Calculated properties

According to GAM, a (100)-oriented surface of monoclinic Rb5H3Cl2 (space group C2/m) (18.7 Å thick layer) has an ionization potential of 2.73 eV. According to HSEsol, a free-standing 2D crystal of trigonal SnPt2Se6 (space group P-31m) (layer count 2) has an ionization potential of 6.21 eV. At the HSE level, a (11-20)-oriented surface of hexagonal gadolinia (7.4 Å thick layer) shows an ionization potential of 4.94 eV. At the GGA-PBEsol level, a (100)-oriented surface of triclinic BaSiTe3 (space group P-1) (22.6 Å thick layer) shows an ionization potential of 4.38 eV. At the MS2 level, a (001)-oriented surface of monoclinic Pb4S3Se (space group P21/m) (11.9 Å thick layer) shows an ionization potential of 4.55 eV. According to HISS, the (010) surface of Sr2HfPbO6 (space group P21/c) (11.8 Å film) has an ionization potential of 7.56 eV. According to MS0, the (110) surface of TaN (space group I41md) (9.2 Å film) has an ionization potential of 3.09 eV. At the r²SCAN level, a (11-20)-oriented surface of rhombohedral InNiO3 (space group R3c) (5.2 Å thick layer) shows an ionization potential of 6.51 eV. At the GGA-PBEsol level, a (11-20)-oriented surface of trigonal GaBAs2 (space group P3m1) (3.7 Å thick layer) shows an ionization potential of 5.40 eV. At the sX-LDA level, a (10-10)-oriented surface of trigonal potassium bismuth sulfide (KBiS2) (space group P-3m1) (14.0 Å thick layer) shows an ionization potential of 5.54 eV. According to r²SCAN, the (11-20) surface of LaAuAsH (space group P3m1) (6.5 Å film) has an ionization potential of 4.22 eV. According to r2SCAN+rVV10, a (010)-oriented surface of orthorhombic Tl3ClBr2 (space group Immm) (13.0 Å thick layer) has an ionization potential of 5.59 eV. According to HISS, a film, in (100) orientation, of Al2BP3 (roughly 7 angstroms thick, using the ordered phase's crystallographic axes, outermost phosphorus atoms replaced by antimony) has an ionization potential of 5.67 eV. According to r²SCAN, a (100)-oriented surface of orthorhombic Pb2SeTe (space group Pmmn) (17.7 Å thick layer) has an ionization potential of 4.75 eV. According to HSE, a (010)-oriented surface of monoclinic RhAsP (space group P21/c) (11.8 Å thick layer) has an ionization potential of 5.22 eV. According to r²SCAN, the (010) surface of Ag2HgSiS3Te (space group Cm) (4.0 Å film) has an ionization potential of 5.65 eV.